Simulation summary

With transition-state theory with Eckart tunneling on PBE0-D3(BJ)//ωB97X-D3(BJ), we obtain for the gas-phase abstraction Rh(EtCp)(chd) + Br → Rh(cyclo[CH2CHCHCHCHCH])(EtCp) + HBr (chd: 1,3-cyclohexadiene) (remark: not checked against measurements; overstated, as the saddle lies below the reactants) a common logarithm of the high-pressure limiting rate coefficient in cm³ molecule⁻¹ s⁻¹ at 100 °C of -9.6, a common logarithm of the high-pressure limiting rate coefficient in cm³ molecule⁻¹ s⁻¹ at 200 °C of -9.5, a common logarithm of the high-pressure limiting rate coefficient in cm³ molecule⁻¹ s⁻¹ at 300 °C of -9.5 and a common logarithm of the high-pressure limiting rate coefficient in cm³ molecule⁻¹ s⁻¹ at 400 °C of -9.6.
Calculations on the gas-phase ligand exchange Al(CH3)2Cl + Si(CH3)3(N(CH3)2) → Al(N(CH3)2)(CH3)Cl + Si(CH3)4 with transition-state theory with Eckart tunneling on PBE0-D3(BJ)//ωB97X-D3(BJ) (remark: not checked against measurements) yield a common logarithm of the high-pressure limiting rate coefficient in cm³ molecule⁻¹ s⁻¹ at 100 °C of -25.9, a common logarithm of the high-pressure limiting rate coefficient in cm³ molecule⁻¹ s⁻¹ at 200 °C of -24.2, a common logarithm of the high-pressure limiting rate coefficient in cm³ molecule⁻¹ s⁻¹ at 300 °C of -23.0 and a common logarithm of the high-pressure limiting rate coefficient in cm³ molecule⁻¹ s⁻¹ at 400 °C of -22.2.
With transition-state theory with Eckart tunneling on r2SCAN-D4//ωB97X-D3(BJ), we obtain for the gas-phase oxidative addition NbCp(CO)3 + CH3OH → NbH(CH3O)Cp(CO)3 (remark: the same calculation in ωB97M-V missed its lab check on rates; may be far slower at low pressure) a common logarithm of the high-pressure limiting rate coefficient in cm³ molecule⁻¹ s⁻¹ at 100 °C of -16.8, a common logarithm of the high-pressure limiting rate coefficient in cm³ molecule⁻¹ s⁻¹ at 200 °C of -16.4, a common logarithm of the high-pressure limiting rate coefficient in cm³ molecule⁻¹ s⁻¹ at 300 °C of -16.1 and a common logarithm of the high-pressure limiting rate coefficient in cm³ molecule⁻¹ s⁻¹ at 400 °C of -15.8.
Calculations on the gas-phase protolysis Mo((CH3)3CN)2Cl2 + CH3OH → Mo((CH3)3CN)2(CH3O)Cl + HCl with transition-state theory with Eckart tunneling on ωB97M-V//ωB97X-D3(BJ) (remark: this method missed its lab check on rates) yield a common logarithm of the high-pressure limiting rate coefficient in cm³ molecule⁻¹ s⁻¹ at 100 °C of -19.3, a common logarithm of the high-pressure limiting rate coefficient in cm³ molecule⁻¹ s⁻¹ at 200 °C of -18.3, a common logarithm of the high-pressure limiting rate coefficient in cm³ molecule⁻¹ s⁻¹ at 300 °C of -17.7 and a common logarithm of the high-pressure limiting rate coefficient in cm³ molecule⁻¹ s⁻¹ at 400 °C of -17.2.
With transition-state theory with Eckart tunneling on ωB97M-V//ωB97X-D3(BJ), we obtain for the gas-phase protolysis RuOF4 + (CH3)3CNH2 → RuO((CH3)3CNH)F3 + HF (remark: this method missed its lab check on rates; overstated, as the saddle lies below the reactants) a common logarithm of the high-pressure limiting rate coefficient in cm³ molecule⁻¹ s⁻¹ at 100 °C of -9.6, a common logarithm of the high-pressure limiting rate coefficient in cm³ molecule⁻¹ s⁻¹ at 200 °C of -10.1, a common logarithm of the high-pressure limiting rate coefficient in cm³ molecule⁻¹ s⁻¹ at 300 °C of -10.9 and a common logarithm of the high-pressure limiting rate coefficient in cm³ molecule⁻¹ s⁻¹ at 400 °C of -11.5.
With transition-state theory with Eckart tunneling on r2SCAN-D4//ωB97X-D3(BJ), we obtain for the gas-phase abstraction Al(CH3)2Cl + CF3 → Al(CH2)(CH3)Cl + CHF3 a common logarithm of the high-pressure limiting rate coefficient in cm³ molecule⁻¹ s⁻¹ at 100 °C of -16.9, a common logarithm of the high-pressure limiting rate coefficient in cm³ molecule⁻¹ s⁻¹ at 200 °C of -16.5, a common logarithm of the high-pressure limiting rate coefficient in cm³ molecule⁻¹ s⁻¹ at 300 °C of -16.1 and a common logarithm of the high-pressure limiting rate coefficient in cm³ molecule⁻¹ s⁻¹ at 400 °C of -15.9.
Calculations on the gas-phase ligand exchange Pt(CH3)2(cod) + SiH3N(CH3)2 → Pt(N(CH3)2)(CH3)(cod) + SiH3CH3 (cod: 1,5-cyclooctadiene) with transition-state theory with Eckart tunneling on PBE0-D3(BJ)//ωB97X-D3(BJ) (remark: not checked against measurements) yield a common logarithm of the high-pressure limiting rate coefficient in cm³ molecule⁻¹ s⁻¹ at 100 °C of -38.8, a common logarithm of the high-pressure limiting rate coefficient in cm³ molecule⁻¹ s⁻¹ at 200 °C of -34.4, a common logarithm of the high-pressure limiting rate coefficient in cm³ molecule⁻¹ s⁻¹ at 300 °C of -31.4 and a common logarithm of the high-pressure limiting rate coefficient in cm³ molecule⁻¹ s⁻¹ at 400 °C of -29.3.
Calculations on the reaction of SiCl(CH<sub>3</sub>)<sub>2</sub>(OCH<sub>3</sub>) with CH<sub>3</sub>OH to form SiCl(CH<sub>3</sub>)(OCH<sub>3</sub>)<sub>2</sub> and CH<sub>4</sub> in the gas phase with transition-state theory with Eckart tunneling on r2SCAN-D4//ωB97X-D3(BJ) (remark: the same calculation in ωB97M-V missed its lab check on rates) yield a common logarithm of the high-pressure limiting rate coefficient in cm³ molecule⁻¹ s⁻¹ at 100 °C of -35.3, a common logarithm of the high-pressure limiting rate coefficient in cm³ molecule⁻¹ s⁻¹ at 200 °C of -31.2, a common logarithm of the high-pressure limiting rate coefficient in cm³ molecule⁻¹ s⁻¹ at 300 °C of -28.4 and a common logarithm of the high-pressure limiting rate coefficient in cm³ molecule⁻¹ s⁻¹ at 400 °C of -26.4.
Calculations on the gas-phase protolysis Ga(C2H5)2I + HI → Ga(C2H5)I2 + C2H6 with transition-state theory with Eckart tunneling on r2SCAN-D4//ωB97X-D3(BJ) (remark: the same calculation in ωB97M-V missed its lab check on rates) yield a common logarithm of the high-pressure limiting rate coefficient in cm³ molecule⁻¹ s⁻¹ at 100 °C of -15.2, a common logarithm of the high-pressure limiting rate coefficient in cm³ molecule⁻¹ s⁻¹ at 200 °C of -14.8, a common logarithm of the high-pressure limiting rate coefficient in cm³ molecule⁻¹ s⁻¹ at 300 °C of -14.6 and a common logarithm of the high-pressure limiting rate coefficient in cm³ molecule⁻¹ s⁻¹ at 400 °C of -14.4.
With transition-state theory with Eckart tunneling on PBE0-D3(BJ)//ωB97X-D3(BJ), we obtain for the gas-phase oxygen transfer MoBr4 + N2O → MoOBr4 + N2 (remark: the same calculation in ωB97M-V missed its lab check on rates; spin-contaminated; needs a change of spin, so may be far slower; a path in another spin may be far faster; a far lower saddle may exist) a log₁₀ k<sub>∞</sub> at 100 °C (singlet PES, k<sub>∞</sub> in cm³ molec⁻¹ s⁻¹) of -33.2, a log₁₀ k<sub>∞</sub> at 200 °C (singlet PES, k<sub>∞</sub> in cm³ molec⁻¹ s⁻¹) of -29.0, a log₁₀ k<sub>∞</sub> at 300 °C (singlet PES, k<sub>∞</sub> in cm³ molec⁻¹ s⁻¹) of -26.2 and a log₁₀ k<sub>∞</sub> at 400 °C (singlet PES, k<sub>∞</sub> in cm³ molec⁻¹ s⁻¹) of -24.2.
Calculations on the gas-phase formation of InH<sub>3</sub> and SiH<sub>3</sub>Cl from InH<sub>2</sub>Cl and SiH<sub>4</sub> via ligand exchange with transition-state theory with Eckart tunneling on CCSD(T)//ωB97X-D3(BJ) (remark: not checked against measurements; its basis overbinds saddles with such heavy atoms, so the barrier is probably too low) yield a common logarithm of the high-pressure limiting rate coefficient in cm³ molecule⁻¹ s⁻¹ at 100 °C of -24.2, a common logarithm of the high-pressure limiting rate coefficient in cm³ molecule⁻¹ s⁻¹ at 200 °C of -21.7, a common logarithm of the high-pressure limiting rate coefficient in cm³ molecule⁻¹ s⁻¹ at 300 °C of -20.1 and a common logarithm of the high-pressure limiting rate coefficient in cm³ molecule⁻¹ s⁻¹ at 400 °C of -18.9.
With transition-state theory with Eckart tunneling on PW6B95-D3(BJ)//ωB97X-D3(BJ), we obtain for the gas-phase abstraction Ir(acac)3 + CH3 → Ir(CH3C(O)CHC(CH2)O)(acac)2 + CH4 (acac: acetylacetonate) (remark: not checked against measurements) a common logarithm of the high-pressure limiting rate coefficient in cm³ molecule⁻¹ s⁻¹ at 100 °C of -16.3, a common logarithm of the high-pressure limiting rate coefficient in cm³ molecule⁻¹ s⁻¹ at 200 °C of -15.7, a common logarithm of the high-pressure limiting rate coefficient in cm³ molecule⁻¹ s⁻¹ at 300 °C of -15.2 and a common logarithm of the high-pressure limiting rate coefficient in cm³ molecule⁻¹ s⁻¹ at 400 °C of -14.9.
Calculations on the gas-phase reaction MoOCl4 + SiCl(OSiH3)3 → Mo(OSi(OSiH3)3)Cl5 (second reactant: a molecular model of a chloride; surface modeled: silica) with transition-state theory with Eckart tunneling on r2SCAN-D4//ωB97X-D3(BJ) (remark: not checked against measurements) yield a common logarithm of the high-pressure limiting rate coefficient in cm³ molecule⁻¹ s⁻¹ at 100 °C of -31.6, a common logarithm of the high-pressure limiting rate coefficient in cm³ molecule⁻¹ s⁻¹ at 200 °C of -28.5, a common logarithm of the high-pressure limiting rate coefficient in cm³ molecule⁻¹ s⁻¹ at 300 °C of -26.4 and a common logarithm of the high-pressure limiting rate coefficient in cm³ molecule⁻¹ s⁻¹ at 400 °C of -24.9.
Calculations on the gas-phase abstraction Rh(C2H4)2(acac) + F → Rh(CH3C(O)CHC(CH2)O)(C2H4)2 + HF (acac: acetylacetonate) with transition-state theory with Eckart tunneling on ωB97M-V//ωB97X-D3(BJ) (remark: not checked against measurements; in ωB97M-V at 300 °C it's limited by collisions, so only an upper bound; overstated, as the saddle lies below the reactants) yield a common logarithm of the high-pressure limiting rate coefficient in cm³ molecule⁻¹ s⁻¹ at 100 °C of -9.3, a common logarithm of the high-pressure limiting rate coefficient in cm³ molecule⁻¹ s⁻¹ at 200 °C of -9.2, a common logarithm of the high-pressure limiting rate coefficient in cm³ molecule⁻¹ s⁻¹ at 300 °C of -9.2 and a common logarithm of the high-pressure limiting rate coefficient in cm³ molecule⁻¹ s⁻¹ at 400 °C of -9.2.
Calculations on the gas-phase protolysis PtF6 + CH3C(O)OH → Pt(CH3C(O)O)F5 + HF with transition-state theory with Eckart tunneling on ωB97M-V//ωB97X-D3(BJ) (remark: this method missed its lab check on rates; overstated, as the saddle lies below the reactants; strong spin-orbit coupling is left out) yield a common logarithm of the high-pressure limiting rate coefficient in cm³ molecule⁻¹ s⁻¹ at 100 °C of -10.0, a common logarithm of the high-pressure limiting rate coefficient in cm³ molecule⁻¹ s⁻¹ at 200 °C of -10.5, a common logarithm of the high-pressure limiting rate coefficient in cm³ molecule⁻¹ s⁻¹ at 300 °C of -10.7 and a common logarithm of the high-pressure limiting rate coefficient in cm³ molecule⁻¹ s⁻¹ at 400 °C of -10.9.
With transition-state theory with Eckart tunneling on r2SCAN-D4//ωB97X-D3(BJ), we obtain for the reaction of MoF<sub>6</sub> with CH<sub>3</sub>SH to form Mo(CH<sub>3</sub>S)F<sub>5</sub> and HF in the gas phase (remark: the same calculation in ωB97M-V missed its lab check on rates) a common logarithm of the high-pressure limiting rate coefficient in cm³ molecule⁻¹ s⁻¹ at 100 °C of -21.4, a common logarithm of the high-pressure limiting rate coefficient in cm³ molecule⁻¹ s⁻¹ at 200 °C of -19.9, a common logarithm of the high-pressure limiting rate coefficient in cm³ molecule⁻¹ s⁻¹ at 300 °C of -18.8 and a common logarithm of the high-pressure limiting rate coefficient in cm³ molecule⁻¹ s⁻¹ at 400 °C of -18.1.